First-principles data

Q: What does GGA-PBE give for copper (biaxially strained by +2% in the (001) plane, cell otherwise fixed)?
A: The average DOS within approximately ±0.2 eV of the Fermi level is 0.312 states/eV per atom, the mean carrier speed at the Fermi energy is 10.77 10⁵ m/s, the strain energy is 7.995 meV/atom and the average of the two in-plane principal stresses (tension taken as positive) is 5.212 GPa.

Q: What does GGA-PBEsol give for MnCoAs (P4/nmm) (-1% biaxial strain in the (001) plane)?
A: The average DOS within approximately ±0.2 eV of the Fermi level is 0.356 states/eV per atom, the spin polarization around the Fermi energy is -29.12 %, the largest local spin magnetic moment μ<sub>spin</sub> is 2.861 μB, the strain energy is 2.284 meV/atom and the average of the two in-plane principal stresses (tension taken as positive) is -2.703 GPa.

Task: estimate the r²SCAN result for Sr<sub>2</sub>TiRuO<sub>6</sub> (I4/m, #87) (+1.5% strain applied along the [001] axis).
Answer: average DOS within approximately ±0.2 eV of the Fermi level 0.214 states/eV per atom, spin polarization around the Fermi energy -100 %, largest local spin magnetic moment μ<sub>spin</sub> 1.464 μB, strain energy 1.963 meV/atom and applied uniaxial stress (σ > 0 for tension) 3.678 GPa

Task: estimate the rSCAN result for Nb<sub>2</sub>Mo (P-3m1, #164).
Answer: average DOS within approximately ±0.2 eV of the Fermi level 0.825 states/eV per atom

Q: What does GGA-PBE give for C54 TiSi2 (Fddd) (+2.25% uniaxial strain along [010])?
A: The average DOS within approximately ±0.2 eV of the Fermi level is 0.369 states/eV per atom.

Q: What does WC give for LaYCo4P4 (C2/m) (spins alternating (110) planes)?
A: The average DOS within approximately ±0.2 eV of the Fermi level is 1.214 states/eV per atom and the largest local spin magnetic moment μ<sub>spin</sub> is 0.001 μB.

Task: estimate the r²SCAN result for PtAuSn<sub>8</sub> (C222, #21).
Answer: average DOS within approximately ±0.2 eV of the Fermi level 0.363 states/eV per atom

Task: estimate the GGA-PBEsol result for CaGaN (P4/nmm) (+1.6% biaxial strain in the (001) plane, other dimensions held).
Answer: average DOS within approximately ±0.2 eV of the Fermi level 0.147 states/eV per atom, strain energy 4.270 meV/atom and average of the two in-plane principal stresses (tension taken as positive) 2.774 GPa

Q: What does AM05 give for PtPd<sub>4</sub> (R-3m, #166) (-1% strain applied along the [0001] axis)?
A: The average DOS within approximately ±0.2 eV of the Fermi level is 1.986 states/eV per atom.

Q: What does r²SCAN give for Mn<sub>3</sub>Co<sub>3</sub>Pt<sub>2</sub> (P4mm, #99) (-2.4% strain applied along the [110] axis) (remark: not the ground state)?
A: The average DOS within approximately ±0.2 eV of the Fermi level is 0.540 states/eV per atom, the spin polarization around the Fermi energy is -34.15 % and the largest local spin magnetic moment μ<sub>spin</sub> is 3.810 μB.

Q: What does GGA-PBE give for BiNbSe4 (Cm)?
A: The average DOS within approximately ±0.2 eV of the Fermi level is 0.315 states/eV per atom.

Task: estimate the r²SCAN result for In<sub>2</sub>Sb<sub>2</sub>Se<sub>3</sub>Te<sub>3</sub> (Imm2, #44) (-1% strain applied along the [001] axis) (remark: doubtful).
Answer: average DOS within approximately ±0.2 eV of the Fermi level 0.349 states/eV per atom

Task: estimate the rev-vdW-DF2 result for niobium disulphide (R-3m, #166).
Answer: average DOS within approximately ±0.2 eV of the Fermi level 0.589 states/eV per atom, mean carrier speed at the Fermi energy 4.374 10⁵ m/s, direction-averaged ω<sub>p</sub> 4.279 eV, in-plane Drude plasma frequency 5.111 eV, Drude ħω_p (c-axis component) 1.637 eV and product of resistivity and electron mean free path, averaged over directions 13.57 10⁻¹⁶ Ω m²

Q: What does GGA-PBEsol give for Ni<sub>3</sub>Cu<sub>5</sub> (Cm, #8) (biaxially strained by +2.25% in the (001) plane, cell otherwise fixed) (remark: doubtful)?
A: The average DOS within approximately ±0.2 eV of the Fermi level is 0.817 states/eV per atom and the strain energy is 13.05 meV/atom.

Q: What does GGA-PBE give for Cu<sub>2</sub>SnMoSe<sub>6</sub> (R3, #146)?
A: The average DOS within approximately ±0.2 eV of the Fermi level is 0.445 states/eV per atom.

Q: What does DFT-LDA give for NiRu (P4/mmm, #123) (lattice parameters set to NiCu values)?
A: The average DOS within approximately ±0.2 eV of the Fermi level is 1.069 states/eV per atom, the mean carrier speed at the Fermi energy is 4.552 10⁵ m/s and the largest local spin magnetic moment μ<sub>spin</sub> is 0.000 μB.